Calculated properties

| Crystal | Space group | Case | Theory | Work function [eV] |
|---|---|---|---|---|
| (10-10)-oriented Co5 Ni1 surface | P-62m | 7.4 Å slab | r²SCAN | 4.40 |